Calculated properties

| Compound | Space group | Functional | Result |
|---|---|---|---|
| Al2CO | Pmc21 | DFT (r2SCAN) | density-of-states mass of the electrons 0.35 mₑ; electron mass in the lightest direction 0.27 mₑ; electron mass in the heaviest direction 0.44 mₑ; electrons' distance to the next band at their edge 0.63 eV; density-of-states mass of the holes 2.76 mₑ; hole mass in the lightest direction 0.30 mₑ |
| orthorhombic RbBiF₄ | Cmc2₁, No. 36 | DFT (r2SCAN) | density-of-states mass of the electrons 5.41 mₑ; electron mass in the lightest direction 0.31 mₑ; electrons' distance to the next band at their edge 0.14 eV; density-of-states mass of the holes 3.32 mₑ; hole mass in the lightest direction 0.69 mₑ; holes' distance to the next band at their edge 0.77 eV |
| tetragonal SrCu₂O₂ | I4₁/amd, No. 141 | DFT (r2SCAN) | density-of-states mass of the electrons 0.45 mₑ; electron mass in the lightest direction 0.43 mₑ; electron mass in the heaviest direction 0.55 mₑ; electrons' distance to the next band at their edge 0.08 eV; density-of-states mass of the holes 3.39 mₑ; hole mass in the lightest direction 1.40 mₑ |
| orthorhombic silver niobate | Ima2, No. 46 | DFT (r2SCAN) | density-of-states mass of the electrons 0.81 mₑ; electron mass in the lightest direction 0.56 mₑ; electron mass in the heaviest direction 1.07 mₑ; electrons' distance to the next band at their edge 0.37 eV; density-of-states mass of the holes 11.38 mₑ; hole mass in the lightest direction 3.78 mₑ |
| CaAs2O6 | P-31m | DFT (r2SCAN) | density-of-states mass of the electrons 0.49 mₑ; electron mass in the lightest direction 0.44 mₑ; electron mass in the heaviest direction 0.67 mₑ; electrons' distance to the next band at their edge 1.74 eV; density-of-states mass of the holes 17.86 mₑ; hole mass in the lightest direction 3.76 mₑ |
| monoclinic Tl₂NiMnO₆ | P2₁/m, No. 11 | r²SCAN+U | density-of-states mass of the electrons 0.31 mₑ; electrons' least distance to the next band, among the states near their edge 0.35 eV; electron mass in the lightest direction 0.27 mₑ; electron mass in the heaviest direction 0.35 mₑ; electrons' distance to the next band at their edge 0.46 eV; density-of-states mass of the holes 5.40 mₑ |
| RbSb | P212121 | r²SCAN+rVV10 | density-of-states mass of the electrons 0.53 mₑ; electron mass in the lightest direction 0.25 mₑ; electron mass in the heaviest direction 1.13 mₑ; electrons' distance to the next band at their edge 0.59 eV; density-of-states mass of the holes 1.63 mₑ; hole mass in the lightest direction 0.42 mₑ |
| ilmenite-type TiSnO₃ | R3̄, No. 148 | r²SCAN+rVV10 | density-of-states mass of the electrons 8.99 mₑ; electron mass in the lightest direction 1.72 mₑ; electron mass in the heaviest direction 1.95 mₑ; electrons' distance to the next band at their edge 0.37 eV; density-of-states mass of the holes 0.46 mₑ; hole mass in the lightest direction 0.39 mₑ |
| monoclinic NaSbI₄ | C2/m, No. 12 | DFT (r2SCAN) | density-of-states mass of the electrons 0.53 mₑ; electron mass in the lightest direction 0.18 mₑ; electron mass in the heaviest direction 2.49 mₑ; electrons' distance to the next band at their edge 0.52 eV; density-of-states mass of the holes 4.34 mₑ; hole mass in the lightest direction 1.43 mₑ |
| rhombohedral Lu₂CI₂ | R3̄m, No. 166 | r²SCAN+rVV10 | density-of-states mass of the electrons 1.88 mₑ; electron mass in the lightest direction 0.33 mₑ; electron mass in the heaviest direction 5.04 mₑ; electrons' distance to the next band at their edge 3.47 eV; density-of-states mass of the holes 1.27 mₑ; hole mass in the lightest direction 0.41 mₑ |
| TlNbOBr4 | C2 | r²SCAN+rVV10 | density-of-states mass of the electrons 2.94 mₑ; electron mass in the lightest direction 0.46 mₑ; electrons' distance to the next band at their edge 2.46 eV; density-of-states mass of the holes 0.87 mₑ; hole mass in the lightest direction 0.32 mₑ; hole mass in the heaviest direction 1.80 mₑ |
| rhombohedral Tl₂BaMo₂O₈ | R3̄m, No. 166 | DFT (r2SCAN) | density-of-states mass of the electrons 7.60 mₑ; electron mass in the lightest direction 2.52 mₑ; electron mass in the heaviest direction 2.56 mₑ; electrons' distance to the next band at their edge 0.20 eV; density-of-states mass of the holes 2.55 mₑ; hole mass in the lightest direction 1.09 mₑ |
| cubic BaSbO₃ | Fm3̄m, No. 225 | DFT (r2SCAN) | density-of-states mass of the electrons 0.72 mₑ; electron mass in the lightest direction 0.29 mₑ; electron mass in the heaviest direction 0.29 mₑ; electrons' distance to the next band at their edge 3.24 eV; density-of-states mass of the holes 5.31 mₑ; hole mass in the lightest direction 0.62 mₑ |
| MgZnO2 | Pna21 | DFT (r2SCAN) | density-of-states mass of the electrons 0.31 mₑ; electron mass in the lightest direction 0.32 mₑ; electron mass in the heaviest direction 0.32 mₑ; electrons' distance to the next band at their edge 4.19 eV; density-of-states mass of the holes 5.11 mₑ; hole mass in the lightest direction 3.40 mₑ |
| tetragonal KMn₂AuP₂ | I4mm, No. 107 | r²SCAN+rVV10 | density-of-states mass of the electrons 0.37 mₑ; electron mass in the lightest direction 0.26 mₑ; electron mass in the heaviest direction 0.89 mₑ; electrons' distance to the next band at their edge 1.27 eV; density-of-states mass of the holes 0.68 mₑ; hole mass in the lightest direction 0.34 mₑ |
| orthorhombic Ag₂CdTeI₂ | Imm2, No. 44 | r²SCAN+rVV10 | density-of-states mass of the electrons 0.16 mₑ; electron mass in the lightest direction 0.16 mₑ; electron mass in the heaviest direction 0.18 mₑ; electrons' distance to the next band at their edge 2.15 eV; density-of-states mass of the holes 1.29 mₑ; hole mass in the lightest direction 0.45 mₑ |
| tetragonal zinc titanium nitride | I4̄2d, No. 122 | DFT (r2SCAN) | density-of-states mass of the electrons 0.74 mₑ; electron mass in the lightest direction 0.71 mₑ; electron mass in the heaviest direction 0.86 mₑ; electrons' distance to the next band at their edge 1.47 eV; density-of-states mass of the holes 2.74 mₑ; hole mass in the lightest direction 1.00 mₑ |
| NaBiO2 | C2/c | r²SCAN+rVV10 | density-of-states mass of the electrons 0.43 mₑ; electron mass in the lightest direction 0.25 mₑ; electron mass in the heaviest direction 0.82 mₑ; electrons' distance to the next band at their edge 1.61 eV; density-of-states mass of the holes 0.99 mₑ; hole mass in the lightest direction 0.42 mₑ |
| cubic Cs₂CuSbCl₆ | - | r²SCAN+rVV10 | density-of-states mass of the electrons 0.96 mₑ; electron mass in the lightest direction 0.38 mₑ; electron mass in the heaviest direction 0.38 mₑ; electrons' distance to the next band at their edge 2.14 eV; density-of-states mass of the holes 1.23 mₑ; hole mass in the lightest direction 0.46 mₑ |
| CuHgSBr | Pmc21 | r²SCAN+D4 | density-of-states mass of the electrons 0.29 mₑ; electrons' least distance to the next band, among the states near their edge 0.66 eV; electron mass in the lightest direction 0.23 mₑ; electron mass in the heaviest direction 0.43 mₑ; electrons' distance to the next band at their edge 0.77 eV; density-of-states mass of the holes 3.49 mₑ |
| monoclinic YSc₂Se₃Cl₃ | P2/c, No. 13 | r²SCAN+rVV10 | density-of-states mass of the electrons 4.02 mₑ; electron mass in the lightest direction 1.43 mₑ; electron mass in the heaviest direction 2.68 mₑ; electrons' distance to the next band at their edge 0.03 eV; density-of-states mass of the holes 1.49 mₑ; hole mass in the lightest direction 0.32 mₑ |
| NaSnN | P63mc | DFT (r2SCAN) | density-of-states mass of the electrons 0.22 mₑ; electron mass in the lightest direction 0.21 mₑ; electron mass in the heaviest direction 0.23 mₑ; electrons' distance to the next band at their edge 1.49 eV; density-of-states mass of the holes 6.61 mₑ; hole mass in the lightest direction 0.49 mₑ |
| rhombohedral KZn₄AsP₂ | R3̄m, No. 166 | DFT (r2SCAN) | density-of-states mass of the electrons 2.19 mₑ; electron mass in the lightest direction 0.23 mₑ; electron mass in the heaviest direction 1.38 mₑ; electrons' distance to the next band at their edge 0.97 eV; density-of-states mass of the holes 1.20 mₑ; hole mass in the lightest direction 0.37 mₑ |
| orthorhombic tantalum dioxybromide | Cmcm, No. 63 | r²SCAN+rVV10 | density-of-states mass of the electrons 1.31 mₑ; electron mass in the lightest direction 0.28 mₑ; electrons' distance to the next band at their edge 0.35 eV; density-of-states mass of the holes 3.88 mₑ; hole mass in the lightest direction 0.96 mₑ; hole mass in the heaviest direction 7.81 mₑ |